Simulation summary

Calculations on an F atom (bonded to Mo; one of 4 alike) of intact adsorbed MoF6 on adsorbate-free In₂O₃(111) in the bixbyite structure (surface coverage 0.56 nm⁻²) with r2SCAN ΔSCF on r2SCAN+rVV10 geometries (remark: its lab check passed, but had no case like this; partly dissociated, with a bond stretched by over 18%; at best metastable, as a reacted form is lower; a bond of the surface opens) yield a F 1s core ionization energy (relative to the vacuum level of the surface with no adsorbate, calibrated using one experimental peak) of 689.50 eV.
With HSE06 ΔSCF on r2SCAN+rVV10 geometries, we obtain for an F atom (bonded to 2 Zn of the surface) of reacted NF3 (split into FN (on O) and 2 × F (on Zn)) on adsorbate-free wurtzite-type ZnO(10-10) (surface coverage 0.75 nm⁻²) (remark: its lab check passed, but had no case like this; other products may be lower) a F 1s core ionization energy (relative to the vacuum level of the surface with no adsorbate, calibrated using one experimental peak) of 688.88 eV.
Calculations on an F atom (bonded to 2 Hf of the surface) of reacted BF3 (split into BF2 (on Hf and O) and F (on Hf)) on bare (001) surface of monoclinic HfO₂ (surface coverage 0.95 nm⁻²) with PBEsol ΔSCF on r2SCAN+rVV10 geometries (remark: its lab check passed, but had no case like this; the surface is metastable, as it has a lower form; other products may be lower) yield a F 1s core ionization energy (relative to the vacuum level of the surface with no adsorbate, calibrated using one experimental peak) of 690.51 eV.
Calculations on an F atom (bonded to Si of the surface) of reacted SiF4 (split into F3Si (on N and Si) and F (on Si)) on bare β-Si3N4(0001) (coverage 0.67 per nm²) with r2SCAN ΔSCF on r2SCAN+rVV10 geometries (remark: its lab check passed, but had no case like this; the surface is metastable, as it has a lower form; other products may be lower) yield a F 1s core ionization energy (relative to the vacuum level of the surface with no adsorbate, calibrated using one experimental peak) of 691.84 eV.
Calculations on an F atom (in F5W; bonded to W; accepting an H bond from O; one of 4 alike) of the adsorbed product of the step O-H* + WF6 → O-WF5* + HF on hydroxylated SnO₂(110) surface of rutile carrying 4.7 terminal plus 4.7 bridging OH per nm² (surface coverage 0.78 nm⁻²) with r2SCAN ΔSCF on r2SCAN+rVV10 geometries (remark: its lab check passed, but had no case like this; the product may have lower forms) yield a F 1s core ionization energy (relative to the vacuum level of the surface with no adsorbate, calibrated using one experimental peak) of 691.01 eV.
With r2SCAN ΔSCF on r2SCAN+rVV10 geometries, we obtain for an F atom (in C4F6; bonded to C; one of 6 alike) of reacted hexafluorobutadiene (turned into C4H4F6N2 (with H4N2 from the slab, on Si)) on Si(100)-(2×1), with one NH2 and one H on each dimer, and every NH2 on the same side of the row (coverage 0.85 per nm²) (remark: its lab check passed, but had no case like this; other products may be lower) a F 1s core ionization energy (relative to the vacuum level of the surface with no adsorbate, calibrated using one experimental peak) of 690.99 eV.
Calculations on an F atom (bonded to Si, and to Ti of the surface; one of 2 alike) of intact adsorbed SiF4 on hydroxylated anatase TiO2(001), with 4.7 terminal OH per nm² (coverage 0.78 per nm²) with r2SCAN ΔSCF on r2SCAN+rVV10 geometries (remark: its lab check passed, but had no case like this; the real surface's full reconstruction is left out) yield a F 1s core ionization energy (relative to the vacuum level of the surface with no adsorbate, calibrated using one experimental peak) of 691.68 eV.
Calculations on an F atom (bonded to Ti, and to Ru of the surface; F-Ti 1.91 Å, F-surface Ru 2.13 Å) of intact adsorbed TiF4 on pristine Ru(0001) (surface coverage 0.99 nm⁻²) with RPBE ΔSCF on r2SCAN+rVV10 geometries (remark: its lab check passed, but had no case like this) yield a binding energy of the F 1s photoemission line (zero at the Fermi level, calibrated using one measured line) of 684.06 eV.
With r2SCAN ΔSCF on r2SCAN+rVV10 geometries, we obtain for an F atom (no bond to the surface; accepting 3 H bonds from O) of reacted HF (split into F (with no bond to the surface) and H (on O)) on AlN(0001) slab with a mixed top termination of 75% Al–OH and 25% Al–H₂O (surface coverage 1.00 nm⁻²) (remark: its lab check passed, but had no case like this; the slab has an unscreened polarization field; the surface is metastable, as it has a lower form; the slab's own field lowers the top's lines by roughly 0.55 eV against the substrate's; other products may be lower) a F 1s core ionization energy (relative to the vacuum level of the surface with no adsorbate, calibrated using one experimental peak) of 689.23 eV.
With PBEsol ΔSCF on r2SCAN+rVV10 geometries, we obtain for an F atom (in F2N; bonded to N; accepting an H bond from O; one of 2 alike) of reacted NF3 (split into F2N (on Ge) and F (on Si)) on Si0.5Ge0.5(100), with OH on each dimer's Si and H on its Ge, on alternate sides of the row (coverage 0.82 per nm²) (remark: one random arrangement of the alloy; other products may be lower; less sure, as electrons probably drifted into a level that the hole pulls down) a F 1s core ionization energy (relative to the vacuum level of the surface with no adsorbate, calibrated using one experimental peak) of 690.34 eV.
With PBEsol ΔSCF on r2SCAN+rVV10 geometries, we obtain for an F atom (bonded to Ta of the surface) of adsorbed atomic F on bare cubic TaN(100), distorted (coverage 0.65 per nm²) (remark: its lab check passed, but had no case like this; the thin slab distorts; the surface is metastable, as it has a lower form; the slab is probably too thin, so it may be 0.4 eV off) a binding energy of the F 1s photoemission line (zero at the Fermi level, calibrated using one measured line) of 684.31 eV.
Calculations on an F atom (bonded to Cu of the surface; one of 2 alike) of reacted NF3 (split into NO (with O from the slab, with no bond to the surface) and 3 × F (on Cu)) on bare Cu2O(111) (coverage 0.81 per nm²) with r2SCAN ΔSCF on r2SCAN+rVV10 geometries (remark: its lab check passed, but had no case like this; another termination may be more stable; the surface is metastable, as it has a lower form; includes a rearrangement of the slab; other products may be lower; less sure, as electrons probably drifted into a level that the hole pulls down) yield a F 1s core ionization energy (relative to the vacuum level of the surface with no adsorbate, calibrated using one experimental peak) of 687.82 eV.